First-principles data

L10 AuCu (P4/mmm) was studied in DFT-PBEsol, where its density of states within about 0.2 eV of the Fermi energy equals 0.279 states/eV per atom, its avg. Fermi velocity v_F equals 9.571 10⁵ m/s, its G_H equals 45.32 GPa, its Hill-averaged Young's modulus equals 125.2 GPa, its elastic stiffness constant C11 equals 243.7 GPa and its elastic stiffness constant C12 equals 137.6 GPa. In experiments on AuCu (fcc, Fm-3m), the Young's modulus is 102.97 GPa (polycrystal).